Simulation summary

rev-vdW-DF2 gives a sheet of BN (Fmm2) (1 layer) a hole effective mass mh* harmonically averaged over directions of 0.648 m0.

LAK predicts that PbMg2S3O12 (P63/m) has a hole effective mass mh* harmonically averaged over directions of 2.504 m0.

SCAN gives a freestanding sheet of SnO (tin monoxide) (Pmn2_1) (3 ML) a hole effective mass mh* harmonically averaged over directions of 2.295 m0.

DFT-LDA predicts that a freestanding sheet of CdI2-type tin diselenide (2 ML) has a hole effective mass mh* harmonically averaged over directions of 0.317 m0.

DFT (PBEsol) gives In2ScGaZn2O8 (Pm) (remark: doubtful) a hole effective mass mh* harmonically averaged over directions of 2.004 m0.

r2SCAN meta-GGA gives Ga4AlAs4Sb (Cm) a hole effective mass mh* harmonically averaged over directions of 0.150 m0.

DFT-LDA predicts that In2Ga3P5 (R3m) has a hole effective mass mh* harmonically averaged over directions of 0.199 m0.

r2SCAN meta-GGA predicts that a freestanding sheet of orthorhombic germanium monosulfide (4 ML) (remark: doubtful) has a hole effective mass mh* harmonically averaged over directions of 1.986 m0.

r2SCAN meta-GGA gives K2NaTaNb2O9 (Pm) (remark: doubtful) a hole effective mass mh* harmonically averaged over directions of 1.617 m0.

DFT-LDA predicts that CaMg3Se4 (Pm-3m) has a hole effective mass mh* harmonically averaged over directions of 0.312 m0, a G_VRH of 43.29 GPa, an isotropic Young's modulus in the Voigt–Reuss–Hill (VRH) scheme of 106.0 GPa, a highest Γ-point phonon frequency of the simulation cell of 268.5 cm⁻¹, a mixing energy relative to MgSe and CaSe in the Fm-3m structure of 40.49 meV per atom and a Poisson's ratio νH in the Hill approximation of 0.225.

rev-vdW-DF2 predicts that a freestanding sheet of WMoSe4 (C2/m) (2 ML) has a hole effective mass mh* harmonically averaged over directions of 1.455 m0.

PBE+D3(BJ) gives a freestanding sheet of WTeS (C2/m) (1 ML) a hole effective mass mh* harmonically averaged over directions of 1.773 m0.

DFT (PBEsol) predicts that ZnCdSnO4 (Pmc2_1) (remark: doubtful) has a hole effective mass mh* harmonically averaged over directions of 1.812 m0.

PBE+D3(BJ) gives a sheet of Ga4SeS3 (Cm) (3 layers) a hole effective mass mh* harmonically averaged over directions of 3.112 m0.

DFT (PBEsol) predicts that corundum-type indium oxide (remark: doubtful) has a hole effective mass mh* harmonically averaged over directions of 1.628 m0.

DFT (PBE) predicts that Ta3SbN4O4 (Cm) has a hole effective mass mh* harmonically averaged over directions of 1.141 m0.